1. bismuth nickel osmium oxide (Bi$_{2}$NiOsO$_{8}$) (space group #2): hybrid DFT (HSE06) maximum absolute site-projected moment within Ni spheres 1.59 μ_B
2. CuTiSnS4 (space group Imma): hybrid DFT (HSE06) maximum absolute site-projected moment within Ti spheres 0.70 μ_B